Crystal & Case & Theory & Shortest Au–B bond length, q = +1 [Å] & Shortest Au–B bond length, q = 0 [Å] & Shortest Au–B bond length, q = -1 [Å] \\
\hline
zinc-blende BAs & Au interstitial defect & r²SCAN & 2.05 & 2.05 & 1.97 \\